{"compound": "monoclinic divanadium trioxide", "system": "bands: r2scan, kelvin: 600", "method": "r2SCAN+DMFT on the frontier bands at 600 K, paramagnetic", "lasting local moment by DMFT on the frontier bands [μB]": 1.9}